Relaxed structures from a DFT study of a Si dangling bond (backed by three O) near the interface of SiO2 on Si(001)

They can include metastable forms and reference structures, such as a clean host or a free molecule. Learned potentials proposed many of the starting structures, and made any amorphous part.

A reaction's end (ClH6O86Si166, net moment 1 μB), relaxed in r2SCAN:
259
Lattice="12.1738 0 0 0 12.1738 0 -0.3008 0.1299 29.8115" pbc="T T T"
O 0.98 8.326 0.004
O 5.978 6.068 0.103
Si 9.38 11.253 0.101
O 3.824 1.385 0.225
Si 2.476 8.951 0.391
Si 2.271 0.923 0.53
O 10.429 10.083 0.473
Si 4.487 5.55 0.63
Si 11.74 7.675 0.626
Si 7.131 10.57 0.617
Si 5.303 1.919 0.702
Si 11.917 3.91 0.725
Si 7.47 6.619 0.655
Si 9.568 3.28 0.89
O 9.9 0.294 1.025
Si 2.333 10.982 1.681
Si 3.529 7.341 1.822
Si 6.127 0.075 1.925
Si 1.123 2.435 1.944
Si 7.213 8.591 1.922
Si 10.917 9.431 1.918
Si 8.421 4.968 2.026
Si 12.113 5.867 1.984
Si 4.83 3.738 2.071
Si 9.673 1.393 2.219
Si 4.184 11.559 3.143
Si 5.337 8.011 3.235
Si 0.524 10.417 3.159
Si 2.926 3.14 3.311
Si 1.775 6.643 3.256
Si 9.047 9.093 3.324
Si 7.814 0.688 3.434
Si 11.592 1.786 3.449
Si 6.653 4.287 3.407
Si 10.254 5.555 3.381
Si 1.132 8.551 4.544
Si 3.555 1.22 4.562
Si 5.999 6.181 4.641
Si 4.76 9.804 4.628
Si 10.882 3.682 4.694
Si 2.37 4.917 4.722
Si 8.45 10.961 4.67
Si -0.04 12.111 4.721
Si 7.212 2.483 4.787
Si 9.657 7.345 4.757
Si 1.786 0.61 6.017
Si 5.338 1.838 6.02
Si 0.526 4.31 6.047
Si 4.208 5.53 6.038
Si 11.527 7.973 6.017
Si 2.937 9.158 5.972
Si 6.601 10.371 6.01
Si 10.268 11.56 6.046
Si 9.07 3.076 6.079
Si 7.806 6.739 6.059
Si 9.674 1.232 7.399
Si 1.147 2.456 7.368
Si 4.78 3.678 7.385
Si 8.432 4.906 7.415
Si -0.071 6.139 7.393
Si 3.57 7.355 7.379
Si 7.208 8.563 7.411
Si 10.883 9.759 7.418
Si 2.363 10.967 7.382
Si 5.99 12.198 7.379
Si 7.824 0.642 8.734
Si 11.497 1.861 8.744
Si 2.959 3.08 8.741
Si 1.756 6.729 8.749
Si 4.173 11.578 8.749
Si 6.604 4.276 8.76
Si 10.273 5.525 8.751
Si 5.391 7.942 8.769
Si 9.045 9.15 8.773
Si 0.532 10.397 8.758
Si -0.074 0.057 10.118
Si 3.561 1.249 10.097
Si 7.234 2.461 10.117
Si 10.899 3.696 10.109
Si 2.371 4.9 10.114
Si 5.987 6.097 10.135
Si 9.637 7.31 10.135
Si 1.124 8.551 10.094
Si 4.784 9.77 10.119
Si 8.437 11.004 10.102
Si 5.39 1.851 11.448
Si 2.944 9.143 11.449
Si 1.741 0.666 11.487
Si 9.065 3.104 11.468
Si 0.568 4.279 11.478
Si 4.171 5.498 11.522
Si 7.818 6.684 11.512
Si 11.478 7.93 11.462
Si 6.608 10.404 11.464
Si 10.257 11.634 11.459
Si 5.993 0.056 12.832
Si 9.682 1.303 12.83
Si -0.036 6.106 12.813
Si 7.184 8.556 12.787
Si 10.829 9.774 12.767
Si 2.327 10.967 12.776
Si 1.183 2.486 12.902
Si 4.804 3.642 12.854
Si 8.445 4.865 12.918
Si 3.53 7.35 12.854
Si 8.986 9.21 14.127
Si 0.488 10.333 14.105
Si 4.134 11.559 14.14
Si 7.825 0.756 14.164
Si 11.493 1.91 14.229
Si 10.356 5.507 14.196
Si 5.372 7.986 14.173
Si 3.049 3.018 14.294
Si 6.582 4.229 14.282
Si 1.735 6.7 14.261
Si 9.712 7.403 15.422
Si 8.362 11.078 15.443
Si -0.107 12.16 15.439
Si 5.971 6.166 15.488
Si 3.591 1.109 15.637
Si 2.51 4.897 15.61
Si 1.039 8.549 15.563
Si 4.763 9.787 15.554
Si 10.929 3.72 15.662
Si 7.153 2.4 15.754
Si 7.937 6.601 16.664
Si 10.268 11.45 16.75
Si 1.774 0.112 16.826
Si 2.819 9.351 16.845
Si 6.43 10.939 16.79
Si 8.888 3.56 16.911
Si 11.232 8.46 16.903
Si 5.541 1.068 17.008
Si 0.695 4.339 16.956
Si 4.309 5.583 17.029
O 8.283 5.072 17.127
O 10.694 9.948 17.222
O 2.336 10.832 17.321
O 0.417 5.799 17.613
H 4.802 4.341 17.697
H 10.022 0.148 17.925
O 7.822 7.637 17.909
O 1.27 0.787 18.208
O 1.061 3.363 18.206
O 3.055 8.408 18.163
O 6.873 10.166 18.175
O 9.211 3.108 18.448
O 11.289 7.819 18.384
Si 4.125 7.294 18.688
Si 7.009 8.686 18.833
Si 11.71 6.345 18.862
O 10.377 5.449 18.963
O 5.515 8.089 18.971
Si 1.597 2.103 19.071
Si 4.636 1.379 19.221
O 3.21 2.197 19.246
Si 9.672 4.153 19.618
O 4.409 12.046 19.803
O 3.72 6.636 20.117
O 5.642 2.192 20.194
O 0.416 6.334 20.186
O 7.823 8.826 20.209
O 0.801 1.997 20.47
O 10.783 3.432 20.499
O 8.41 4.659 20.459
H 2.196 11.03 20.519
Cl -0.17 10.149 20.601
O 6.069 5.73 20.817
Si 3.506 11.41 21.032
O 10.58 0.904 21.139
O 8.016 1.496 21.063
O 8.669 11.167 21.145
Si 11.543 2.203 21.196
Si 4.684 6.354 21.401
Si 6.574 2.05 21.515
Si 7.27 4.943 21.549
H 1.282 8.911 21.504
Si 8.137 9.697 21.543
Si 9.113 0.451 21.648
Si 0.532 6.912 21.696
O 4.26 10.143 21.69
O 1.635 8.064 21.875
O 6.746 3.529 22.148
O 11.22 7.383 22.128
O 3.368 0.382 22.178
O 5.042 7.705 22.195
O 4.022 5.237 22.361
O 6.749 9.779 22.36
O 9.221 9.016 22.499
O 5.886 1.075 22.622
O 0.933 5.63 22.609
Si 5.243 9.255 22.594
O 11.781 2.666 22.728
O 7.774 5.854 22.788
Si 4.362 1.133 23.197
O 3.935 2.683 23.193
O 9.985 4.611 23.224
Si 10.382 8.19 23.223
O 9.021 0.567 23.267
Si 3.912 4.226 23.613
Si 11.013 3.535 23.856
Si 8.948 5.668 23.886
Si 1.134 5.292 24.165
O 9.664 7.077 24.187
O 11.313 9.102 24.198
O 4.975 9.422 24.197
O 2.503 4.477 24.356
O 11.295 0.245 24.454
Si 9.854 0.957 24.584
O 4.269 0.433 24.667
O -0.06 4.339 24.726
O 5.085 4.503 24.708
O 10.115 2.542 24.761
O 1.712 12.003 24.934
O 1.173 6.662 25.01
O 4.818 7.045 25.149
O 8.38 5.076 25.273
Si 5.443 8.505 25.448
O 7.071 8.493 25.595
Si 0.234 12.15 25.577
Si 3.101 12.27 25.735
Si 11.203 9.36 25.798
O 9.068 0.47 25.893
Si 4.969 5.616 25.876
O 9.611 9.439 26.08
O -0.214 10.733 26.262
Si 1.132 7.364 26.457
O 2.276 8.51 26.505
O 0.329 1.301 26.556
O 11.879 8.124 26.624
Si 8.097 9.26 26.593
O 2.928 1.387 26.716
Si 7.756 5.059 26.748
O 3.309 11.002 26.715
O 3.707 5.245 26.797
O 6.298 5.75 26.78
O 7.479 10.745 26.814
O 4.834 8.978 26.882
O 7.455 3.538 27.193
Si 3.335 9.478 27.241
Si 8.292 12.094 27.172
Si 1.573 1.916 27.435
O 1.762 3.537 27.614
O 1.391 6.196 27.577
O 7.27 1.014 27.77
Si 2.482 4.998 27.805
O 8.752 5.846 27.768
O 8.198 8.459 27.998
Si 7.288 2.498 28.403
O 9.343 11.74 28.355
Si 8.752 7.142 28.771
O 3.03 9.391 28.839
O 1.288 1.205 28.873
H -0.152 4.28 29.13
O 5.899 2.604 29.25
H 6.037 10.484 29.19
O 3.144 5.149 29.287
O 10.277 7.41 29.325
O 8.565 2.776 29.353

A reaction's end (ClH6O86Si166, net moment 1 μB), relaxed in r2SCAN:
259
Lattice="12.1738 0 0 0 12.1738 0 -0.3008 0.1299 29.8115" pbc="T T T"
O 0.977 8.326 0.002
O 5.982 6.072 0.102
Si 9.37 11.251 0.109
O 3.817 1.391 0.211
Si 2.472 8.948 0.404
Si 2.268 0.924 0.545
O 10.427 10.088 0.474
Si 4.494 5.554 0.64
Si 11.739 7.676 0.635
Si 7.125 10.568 0.628
Si 5.297 1.923 0.695
Si 11.917 3.91 0.73
Si 7.47 6.619 0.673
Si 9.568 3.284 0.89
O 9.891 0.304 1.013
Si 2.333 10.982 1.681
Si 3.529 7.342 1.825
Si 6.123 0.082 1.922
Si 7.213 8.591 1.932
Si 10.917 9.434 1.921
Si 1.124 2.438 1.95
Si 8.423 4.966 2.034
Si 12.113 5.868 1.985
Si 4.832 3.737 2.069
Si 9.671 1.396 2.217
Si 4.183 11.563 3.146
Si 5.335 8.013 3.241
Si 0.523 10.42 3.163
Si 2.928 3.144 3.315
Si 1.775 6.643 3.261
Si 9.049 9.097 3.33
Si 7.813 0.693 3.432
Si 11.59 1.786 3.45
Si 6.652 4.287 3.41
Si 10.256 5.557 3.386
Si 1.133 8.553 4.543
Si 3.554 1.224 4.562
Si 6.001 6.182 4.642
Si 4.76 9.808 4.63
Si 10.884 3.683 4.694
Si 2.374 4.921 4.724
Si 8.45 10.966 4.668
Si -0.04 12.113 4.722
Si 7.213 2.485 4.788
Si 9.66 7.347 4.759
Si 1.787 0.614 6.018
Si 5.339 1.839 6.021
Si 0.528 4.31 6.047
Si 4.21 5.534 6.04
Si 11.529 7.976 6.019
Si 2.937 9.161 5.973
Si 6.603 10.374 6.012
Si 10.268 11.561 6.046
Si 9.071 3.077 6.079
Si 7.808 6.741 6.059
Si 9.676 1.234 7.398
Si 1.149 2.459 7.369
Si 4.783 3.682 7.383
Si 8.435 4.908 7.413
Si -0.067 6.14 7.392
Si 3.573 7.36 7.379
Si 7.211 8.565 7.41
Si 10.885 9.761 7.418
Si 2.364 10.971 7.382
Si 5.992 12.2 7.379
Si 7.828 0.645 8.735
Si 11.5 1.863 8.744
Si 2.962 3.084 8.741
Si 10.275 5.528 8.749
Si 1.759 6.732 8.749
Si 4.178 11.579 8.749
Si 6.605 4.279 8.759
Si 5.394 7.946 8.768
Si 9.048 9.151 8.773
Si 0.535 10.4 8.758
Si -0.072 0.059 10.119
Si 3.566 1.252 10.093
Si 7.237 2.466 10.115
Si 10.902 3.699 10.107
Si 2.377 4.906 10.113
Si 5.991 6.101 10.134
Si 9.64 7.31 10.136
Si 1.127 8.555 10.094
Si 4.791 9.773 10.119
Si 8.439 11.005 10.102
Si 5.395 1.853 11.448
Si 2.952 9.145 11.444
Si 1.749 0.668 11.483
Si 9.066 3.111 11.468
Si 0.571 4.286 11.473
Si 4.174 5.503 11.522
Si 7.819 6.686 11.511
Si 11.481 7.933 11.458
Si 6.616 10.404 11.465
Si 10.261 11.635 11.459
Si 6.001 0.058 12.832
Si 9.68 1.307 12.827
Si -0.031 6.111 12.813
Si 7.193 8.556 12.792
Si 10.832 9.773 12.769
Si 2.336 10.968 12.771
Si 1.188 2.492 12.892
Si 4.811 3.646 12.851
Si 8.45 4.871 12.922
Si 3.534 7.356 12.857
Si 8.994 9.205 14.128
Si 0.5 10.33 14.089
Si 4.145 11.559 14.134
Si 7.83 0.757 14.172
Si 11.497 1.916 14.214
Si 10.359 5.523 14.193
Si 5.377 7.987 14.169
Si 3.051 3.024 14.286
Si 6.584 4.229 14.283
Si 1.737 6.708 14.255
Si 9.727 7.412 15.449
Si 8.371 11.073 15.446
Si -0.102 12.161 15.411
Si 5.981 6.168 15.487
Si 3.593 1.113 15.624
Si 10.93 3.726 15.645
Si 2.506 4.903 15.605
Si 1.051 8.557 15.566
Si 4.775 9.79 15.556
Si 7.156 2.402 15.766
Si 7.943 6.6 16.653
Si 10.284 11.451 16.726
Si 1.773 0.123 16.793
Si 2.829 9.369 16.826
Si 6.441 10.932 16.787
Si 8.901 3.57 16.904
Si 0.685 4.351 16.939
Si 11.256 8.475 16.906
Si 5.534 1.051 17.008
Si 4.308 5.588 17.012
O 8.305 5.081 17.151
O 10.739 9.973 17.27
O 2.325 10.846 17.317
O 0.402 5.812 17.606
H 4.793 4.361 17.715
H 10.042 0.171 17.89
O 7.831 7.639 17.906
O 1.246 0.812 18.172
O 1.038 3.396 18.218
O 3.061 8.434 18.165
O 6.879 10.173 18.191
O 9.259 3.126 18.442
O 11.358 7.869 18.422
Si 4.13 7.303 18.658
Si 7.014 8.682 18.82
Si 11.737 6.371 18.869
Si 1.573 2.119 19.047
O 10.401 5.491 19.037
O 5.521 8.091 18.974
Si 4.584 1.343 19.205
O 3.186 2.201 19.244
Si 9.681 4.17 19.619
O 4.253 12.012 19.799
O 3.721 6.652 20.096
O 5.603 2.095 20.217
O 0.475 6.369 20.186
O 7.832 8.807 20.205
O 8.396 4.654 20.442
O 0.782 1.994 20.454
O 10.753 3.425 20.534
Cl 1.613 10.797 20.607
O 6.053 5.715 20.817
O 10.593 0.868 21.13
O 8.002 1.465 21.07
O 8.72 11.139 21.109
Si 3.495 11.399 21.1
Si 11.535 2.196 21.197
Si 4.67 6.354 21.382
Si 6.557 2.021 21.521
Si 7.26 4.929 21.534
Si 8.14 9.688 21.525
Si 9.113 0.433 21.638
H 1.913 8.68 21.558
Si 0.582 6.885 21.71
O 4.249 10.117 21.696
O 11.368 7.647 22.045
O 1.868 7.818 21.987
O 6.732 3.511 22.122
O 3.366 0.363 22.227
O 5.061 7.699 22.184
O 3.982 5.245 22.338
O 6.751 9.802 22.335
O 9.236 9.025 22.488
Si 5.263 9.24 22.597
O 5.883 1.065 22.657
O 11.773 2.624 22.739
O 0.747 5.585 22.652
O 7.778 5.836 22.775
Si 4.362 1.143 23.236
O 3.919 2.686 23.18
O 9.975 4.563 23.208
Si 10.423 8.227 23.208
O 9.024 0.512 23.255
Si 3.876 4.234 23.593
Si 10.991 3.49 23.864
Si 8.964 5.648 23.86
H 2.102 9.599 23.88
O 9.762 7.031 24.087
Si 1.066 5.26 24.198
O 11.303 9.148 24.217
O 5.002 9.422 24.193
O 2.455 4.471 24.315
O 11.291 0.232 24.463
Si 9.834 0.917 24.584
O 4.259 0.45 24.7
O 10.067 2.506 24.749
O 5.048 4.511 24.684
O -0.099 4.281 24.769
O 1.124 6.637 25.027
O 1.698 12.023 24.953
O 4.809 7.048 25.137
O 8.4 5.12 25.271
Si 5.445 8.499 25.455
O 7.072 8.48 25.605
Si 0.22 12.163 25.604
Si 11.19 9.376 25.827
Si 3.085 12.275 25.765
O 9.047 0.422 25.882
Si 4.95 5.616 25.865
O 9.595 9.428 26.087
O -0.229 10.747 26.293
Si 1.117 7.358 26.472
O 2.272 8.492 26.499
O 0.312 1.318 26.569
O 11.87 8.131 26.63
Si 8.083 9.256 26.616
O 2.912 1.386 26.744
Si 7.756 5.069 26.744
O 3.292 10.989 26.716
O 3.678 5.251 26.773
O 6.286 5.739 26.755
O 7.453 10.736 26.821
O 4.825 8.976 26.877
O 7.464 3.544 27.176
Si 3.323 9.466 27.248
Si 8.272 12.084 27.181
Si 1.556 1.923 27.463
O 1.755 3.543 27.619
O 1.378 6.195 27.59
O 7.266 1.028 27.753
Si 2.478 5.002 27.816
O 8.738 5.862 27.766
O 8.186 8.462 28.018
Si 7.286 2.51 28.397
O 9.326 11.729 28.355
Si 8.748 7.144 28.793
O 3.021 9.377 28.838
O 1.267 1.207 28.889
H -0.156 4.281 29.133
O 5.893 2.611 29.235
H 6.037 10.48 29.197
O 8.562 2.789 29.345
O 3.16 5.156 29.279
O 10.278 7.415 29.323

A reaction's end (ClH6O86Si166, net moment 1 μB), relaxed in HSE06:
259
Lattice="12.1738 0 0 0 12.1738 0 -0.3008 0.1299 29.8115" pbc="T T T"
O 0.968 8.328 0.034
O 5.98 6.08 0.131
Si 9.373 11.262 0.133
O 3.821 1.375 0.254
Si 2.463 8.953 0.416
O 10.434 10.112 0.512
Si 2.269 0.92 0.567
Si 4.489 5.558 0.648
Si 5.298 1.913 0.725
Si 7.466 6.625 0.693
Si 11.728 7.683 0.657
Si 7.131 10.571 0.655
Si 11.91 3.912 0.766
Si 9.565 3.294 0.928
O 9.873 0.325 1.027
Si 2.329 10.98 1.703
Si 3.523 7.344 1.835
Si 10.915 9.438 1.947
Si 6.121 0.076 1.952
Si 1.121 2.434 1.971
Si 12.105 5.874 2.007
Si 7.21 8.595 1.954
Si 4.826 3.74 2.079
Si 8.418 4.977 2.06
Si 9.664 1.401 2.242
Si 0.524 10.417 3.185
Si 4.179 11.558 3.164
Si 2.925 3.145 3.328
Si 1.772 6.645 3.273
Si 5.328 8.014 3.253
Si 9.045 9.096 3.35
Si 6.644 4.288 3.424
Si 10.252 5.561 3.407
Si 7.809 0.69 3.456
Si 11.588 1.782 3.465
Si 3.55 1.223 4.57
Si 1.132 8.55 4.557
Si 4.755 9.805 4.644
Si 10.88 3.681 4.702
Si 2.369 4.921 4.733
Si 5.994 6.184 4.651
Si 8.446 10.963 4.685
Si -0.045 12.11 4.738
Si 7.206 2.487 4.801
Si 9.656 7.348 4.777
Si 1.785 0.613 6.025
Si 5.332 1.838 6.028
Si 4.205 5.534 6.047
Si 11.528 7.976 6.03
Si 2.933 9.159 5.984
Si 6.597 10.371 6.021
Si 9.068 3.077 6.085
Si 0.524 4.31 6.052
Si 7.801 6.74 6.067
Si 10.264 11.559 6.058
Si 9.67 1.234 7.401
Si 1.145 2.459 7.37
Si 4.777 3.68 7.385
Si 8.43 4.907 7.416
Si -0.071 6.138 7.395
Si 3.569 7.357 7.385
Si 7.205 8.563 7.415
Si 10.881 9.759 7.425
Si 2.359 10.97 7.386
Si 5.986 12.199 7.382
Si 7.822 0.643 8.733
Si 11.495 1.862 8.741
Si 2.957 3.083 8.739
Si 10.271 5.526 8.748
Si 1.754 6.729 8.749
Si 4.173 11.578 8.749
Si 6.601 4.276 8.757
Si 5.389 7.943 8.771
Si 9.043 9.149 8.774
Si 0.531 10.4 8.759
Si -0.076 0.06 10.114
Si 3.561 1.251 10.089
Si 7.231 2.463 10.11
Si 10.897 3.697 10.101
Si 2.372 4.902 10.109
Si 5.987 6.096 10.129
Si 9.636 7.308 10.131
Si 1.122 8.553 10.089
Si 4.785 9.771 10.115
Si 8.435 11.003 10.096
Si 5.389 1.852 11.441
Si 11.477 7.931 11.449
Si 2.947 9.142 11.435
Si 10.257 11.634 11.45
Si 1.743 0.669 11.475
Si 9.061 3.106 11.457
Si 0.565 4.279 11.465
Si 4.17 5.498 11.513
Si 7.814 6.681 11.501
Si 6.611 10.404 11.456
Si 5.997 0.058 12.821
Si 9.678 1.304 12.815
Si 4.803 3.643 12.844
Si -0.036 6.106 12.796
Si 3.532 7.351 12.84
Si 7.187 8.554 12.774
Si 10.829 9.773 12.754
Si 2.331 10.968 12.754
Si 1.183 2.489 12.885
Si 8.442 4.864 12.906
Si 5.373 7.986 14.148
Si 8.988 9.207 14.103
Si 0.498 10.33 14.071
Si 4.138 11.561 14.113
Si 7.827 0.76 14.155
Si 11.493 1.908 14.205
Si 10.353 5.507 14.167
Si 1.737 6.697 14.23
Si 3.043 3.021 14.279
Si 6.578 4.228 14.269
Si 9.707 7.396 15.405
Si 8.365 11.073 15.422
Si -0.1 12.154 15.404
Si 5.971 6.168 15.468
Si 1.061 8.55 15.531
Si 4.769 9.792 15.527
Si 3.588 1.106 15.609
Si 10.923 3.72 15.629
Si 2.498 4.902 15.593
Si 7.151 2.403 15.746
Si 7.931 6.606 16.633
Si 10.281 11.429 16.701
Si 1.777 0.105 16.789
Si 11.254 8.445 16.831
Si 2.835 9.357 16.805
Si 6.431 10.939 16.755
Si 8.89 3.577 16.886
Si 0.679 4.333 16.927
Si 5.531 1.056 16.983
Si 4.304 5.584 16.994
O 8.296 5.087 17.117
O 10.729 9.935 17.204
O 2.327 10.826 17.299
O 0.385 5.78 17.615
H 4.791 4.351 17.681
H 10.046 0.115 17.889
O 7.832 7.65 17.88
O 3.07 8.417 18.134
O 6.862 10.17 18.15
O 1.266 0.778 18.176
O 1.048 3.356 18.18
O 9.24 3.148 18.427
O 11.364 7.867 18.374
Si 4.137 7.295 18.645
Si 7.01 8.691 18.794
Si 11.72 6.364 18.859
O 5.527 8.08 18.95
Si 1.579 2.096 19.035
O 10.371 5.515 19.032
Si 4.603 1.353 19.193
O 3.19 2.187 19.233
H 11.716 9.331 19.522
Si 9.667 4.181 19.609
O 4.335 12.024 19.795
O 3.731 6.645 20.082
O 5.62 2.13 20.185
O 0.439 6.408 20.181
O 7.828 8.843 20.174
Cl -0.011 10.277 20.289
O 0.769 1.978 20.432
O 10.765 3.436 20.491
O 8.397 4.65 20.457
O 6.068 5.734 20.823
O 10.567 0.897 21.14
O 7.987 1.466 21.086
O 8.698 11.152 21.146
Si 3.478 11.407 21.057
Si 11.525 2.208 21.177
Si 4.674 6.355 21.374
Si 6.54 2.027 21.51
Si 7.256 4.926 21.543
H 1.662 8.816 21.527
Si 8.118 9.693 21.52
Si 9.099 0.445 21.661
Si 0.547 6.916 21.709
O 4.228 10.136 21.719
O 1.755 7.956 21.945
O 6.714 3.512 22.116
O 11.288 7.551 22.084
O 3.341 0.381 22.198
O 5.023 7.7 22.185
O 3.994 5.236 22.32
O 6.729 9.776 22.325
O 9.21 9.01 22.469
O 5.853 1.074 22.634
O 0.829 5.623 22.626
Si 5.234 9.24 22.6
O 11.77 2.655 22.71
O 7.765 5.809 22.799
Si 4.334 1.144 23.217
O 3.909 2.691 23.188
O 9.984 4.59 23.226
Si 10.37 8.21 23.221
O 9.028 0.537 23.277
Si 3.891 4.24 23.585
Si 11.007 3.51 23.852
Si 8.947 5.64 23.886
O 9.688 7.049 24.127
Si 1.099 5.284 24.175
O 11.267 9.132 24.212
O 4.992 9.407 24.199
O 2.482 4.497 24.316
O 11.295 0.243 24.479
Si 9.846 0.939 24.601
O 4.236 0.449 24.683
O 10.101 2.524 24.748
O -0.068 4.303 24.731
O 5.063 4.525 24.671
O 1.14 6.654 25.012
O 1.691 12 24.963
O 4.805 7.049 25.171
O 8.406 5.089 25.295
Si 5.434 8.504 25.472
O 7.057 8.5 25.632
Si 0.22 12.15 25.617
Si 11.179 9.36 25.822
Si 3.08 12.273 25.761
O 9.065 0.455 25.906
Si 4.957 5.607 25.869
O 9.592 9.413 26.106
O -0.241 10.731 26.283
Si 1.126 7.359 26.461
O 2.264 8.506 26.503
O 0.32 1.293 26.595
O 11.873 8.119 26.616
Si 8.08 9.263 26.636
O 2.911 1.383 26.741
O 3.291 10.997 26.722
Si 7.759 5.064 26.765
O 3.7 5.208 26.78
O 6.292 5.731 26.755
O 7.477 10.753 26.834
O 4.81 8.987 26.889
O 7.462 3.548 27.217
Si 8.293 12.099 27.2
Si 3.311 9.476 27.258
Si 1.564 1.914 27.476
O 1.759 3.534 27.637
O 1.4 6.187 27.565
O 7.288 1.035 27.781
Si 2.49 4.991 27.815
O 8.731 5.872 27.782
O 8.179 8.469 28.036
Si 7.292 2.511 28.433
O 9.335 11.732 28.38
Si 8.74 7.151 28.808
O 2.999 9.388 28.846
O 1.287 1.206 28.906
H -0.167 4.276 29.167
H 6.041 10.486 29.226
O 5.899 2.59 29.268
O 3.163 5.17 29.28
O 8.558 2.81 29.382
O 10.264 7.423 29.351
